First-principles data

| Crystal | Space group | Theory | Energy difference ΔE with respect to the Cm phase [meV/atom] |
|---|---|---|---|
| ordered ZnS0.5Se0.5 | R3m | PBEsol | 6.03 |
| wurtzite Si0.5Ge0.5 | P6_3mc | PBEsol | 16.94 |